WSe2, sheet, on the lattice of WS2 | revPBE | electron affinity χ: 3.38 eV